First-principles data

Formula & Method & Remark & Shortest Si-Co distance (adsorbate Si, surface Co) [Å] & Shortest H-Co distance (adsorbate H, surface Co) [Å] & max. Si-H bond length (adsorbate) [Å] \\
\hline
Co(0001) with adsorbed SiH₄ & rev-vdW-DF2 & some starts fell apart, so it may be short-lived & 2.23 & 1.56 & 1.81 \\